As measured, unstrained Fe1 Sn2 (C16 (CuAl2 type), I4/mcm) has an ordered moment of 1.64 μB (for Fe, 5 K). Calculations on Fe1 Sn2 in Fmmm, No. 69 (+2% uniaxial strain along [001]) with PW91 yield a density of states within about 0.4 eV of the Fermi level of 0.567 states/eV per atom and a largest spin moment on one atom of 2.087 μB.

Calculations on In1 S4 Sn1 Ta2 in P-6m2, No. 187 (-0.75% uniaxial strain along [0001]) with DFT-LDA yield a density of states within about 0.4 eV of the Fermi level of 0.335 states/eV per atom.

With DFT (PBEsol), we obtain for Mo3 N7 Ti4 in C2/m, No. 12 a density of states within about 0.4 eV of the Fermi level of 0.385 states/eV per atom.

With optB86b-vdW, we obtain for Hf1 Se1 Te1 in P21/m, No. 11 a density of states within about 0.4 eV of the Fermi level of 0.199 states/eV per atom.

Experimentally, unstrained Fe3O4 (Fd-3m) has an ordered moment of 3.82 μB (single crystal, for Fe, 298 K, A (tetrahedral) site, 1.2% Ti, room temperature uncertain). Calculations on magnetite (Fe3O4) in Fd-3m, No. 227 (+2% uniaxial strain along [001], other dimensions held) with DFT-LDA yield a density of states within about 0.4 eV of the Fermi level of 0.531 states/eV per atom, a spin polarisation near the Fermi level of -63.29 % and a largest spin moment on one atom of 3.446 μB.

With DFT (PBE), we obtain for Mo1 S8 Ti2 W1 in P3m1, No. 156 (+3.6% shear strain between [1-100] and [11-20]) a density of states within about 0.4 eV of the Fermi level of 0.195 states/eV per atom.

Calculations on C1 N5 Nb5 Zr1 in P3m1, No. 156 (+3% uniaxial strain along [11-20]) with r2SCAN meta-GGA yield a density of states within about 0.4 eV of the Fermi level of 0.265 states/eV per atom, an energy relative to the unstrained cell of 13.37 meV/atom and a uniaxial stress, positive in tension of 13.60 GPa.

Calculations on Ge1 Ru5 Si2 in P2/m, No. 10 with DFT (PBEsol) (remark: doubtful: the average over energy may be far from the value at the Fermi level itself, and can even change the other way) yield a density of states within about 0.4 eV of the Fermi level of 0.776 states/eV per atom.

With rSCAN, we obtain for Ba2 Cu3 O7 Sc1 in Pmmm, No. 47 (remark: doubtful) a density of states within about 0.4 eV of the Fermi level of 0.236 states/eV per atom.

With rSCAN, we obtain for Nb3 Se8 Ti1 in C2/m, No. 12 a density of states within about 0.4 eV of the Fermi level of 0.611 states/eV per atom.

With DFT-LDA, we obtain for ordered TiGe0.25Si1.75 in C2, No. 5 (-2.4% uniaxial strain along [010]) a density of states within about 0.4 eV of the Fermi level of 0.347 states/eV per atom.

With vdW-DF2, we obtain for In1 Mo1 S8 Sn1 Y1 in I-4m2, No. 119 (at 4.5 GPa) (remark: doubtful) a density of states within about 0.4 eV of the Fermi level of 0.247 states/eV per atom.

Calculations on Al2 C4 Ta3 Ti3 in P-3m1, No. 164 (+4.5% shear strain between [1-100] and [0001]) with DFT (PBEsol) yield a density of states within about 0.4 eV of the Fermi level of 0.313 states/eV per atom, an energy relative to the unstrained cell of 12.72 meV/atom and a shear stress of 7.054 GPa.

Calculations on Ge1 Mn1 Pd1 in P-62m, No. 189 (spins ferromagnetic) with r2SCAN meta-GGA yield a density of states within about 0.4 eV of the Fermi level of 0.398 states/eV per atom, a spin polarisation near the Fermi level of -15.30 % and a largest spin moment on one atom of 3.913 μB.

Calculations on Ga1 Ge2 Sb1 Te5 in P3m1, No. 156 (P3m1 order with 10% unlike pairs) with rev-vdW-DF2 yield a density of states within about 0.4 eV of the Fermi level of 0.349 states/eV per atom and an energy relative to the P3m1 order with 20% unlike pairs of 8.056 meV/atom.

Calculations on Nb3 Se8 W1 in Cmmm, No. 65 (at 6 GPa) with DFT-LDA yield a density of states within about 0.4 eV of the Fermi level of 0.616 states/eV per atom.